According to HSE06, Cl2HgSb2Te2 [C2/m] has a theoretical band gap of 1.05 eV.

At the PBE0-1/3 level, AlAsGa2SSe2 [Cm] shows a theoretical band gap of 3.12 eV.

At the DSH level, NaCaIrH6 (sodium calcium iridium hydride) [F-43m] (remark: doubtful: the k-points may have missed a band edge, or a crossing of bands) shows a theoretical band gap of 6.18 eV.

At the PBEsol level, AlGa6P3Sb4 [R3m] (at the lattice parameters of Ga6AlP3As4) shows a theoretical band gap of 0.00 eV.

According to PBEsol+D3, Hg2P4SiSn [I-4] has a theoretical band gap of 0.59 eV.

At the PBE0-1/3 level, ClO3Rb [P21/m] (at the lattice parameters of KO3Cl) shows a theoretical band gap of 9.11 eV.

According to PBEsol, AsIn4P2Sb [P3m1] (at 4 gigapascals) has a theoretical band gap of 0.00 eV.

According to DD-PBE0+SOC, hafnium titanate [I41md] (ε_[001] = +1.2%, uniaxial) has a theoretical band gap of 4.05 eV. When HfTiO4 (orthorhombic, Pbcn) is measured, the optical gap is 3.42 eV (film, annealed, indirect allowed transition, XPS Hf:Ti 0.38:0.62, optical absorption).

At the HSE06 level, SnSi3O8 [C2/m] shows a theoretical band gap of 5.51 eV.

At the OFR2 level, PtRhB2 (platinum rhodium boride) [I-4m2] shows a theoretical band gap of 0.00 eV.

According to r²SCAN+rVV10, N2OTe3 [Cc] has a theoretical band gap of 0.00 eV.

According to PBEsol+D3, AuK5O2S [P4/mmm] has a theoretical band gap of 1.57 eV.